| Formula | Space group | Case | Functional | Calculated energy band gap [eV] |
|---|---|---|---|---|
| rhombohedral silver(I) cyanide | R3m | under biaxial strain of +1% in the (11-20) plane, other dimensions fixed | TPSSh | 4.35 |